Simulation summary

TASK predicts that Ga_Si near the Si<sub>3</sub>N<sub>4</sub>/GaN heterointerface on the polar faces (2.8 Å into the amorphous Si3N4 from interface 2, the N face, (000-1), of GaN against Si3N4, at a site bonded to 4 N) (remark: one site in one model; shallow levels aren't counted) has an energetically favoured charge state with E<sub>F</sub> at the top of the GaN valence band of 0.00 e and a stable charge state for the Fermi level at the GaN conduction band minimum of -1 e.